Task: estimate the HSEsol result for Hf2N2Te (P4_2/mmc).
Answer: theoretical energy band gap 1.16 eV

Task: estimate the DFT (r2SCAN) result for MoBO3 (R-3c).
Answer: E_form -2.17 eV per atom